| Crystal | Space group | Case | Method | Result |
|---|---|---|---|---|
| Ba-Pb compound BaPb₃ | R3̄m | -2.25% biaxial strain in the (0001) plane, other dimensions held | r²SCAN | average nearest-neighbor distance ⟨dNN⟩ 3.352 angstrom; d_min(Pb–first shell) 3.153 angstrom; longest Pb–X distance (X = first-shell neighbor) 4.075 angstrom |
| antiperovskite Cr₃GaN | - | -3.6% biaxial strain in the (001) plane | GGA-PBE | density 7.526 g/cm³; average nearest-neighbor distance ⟨dNN⟩ 2.016 angstrom; d_min(Ga–first shell) 2.605 angstrom; longest Ga–X distance (X = first-shell neighbor) 2.681 angstrom; strain perpendicular to the (001) plane 1.961 % |